DFT results

AuGaS2 (space group C222) by GGA-PBE → crystallographic density D_x 6.29 g/cm³, energy above the convex hull of competing phases 105 meV/atom, atomisation energy per atom 3.30 eV per atom, Fermi-level density of states 0.01 per eV per atom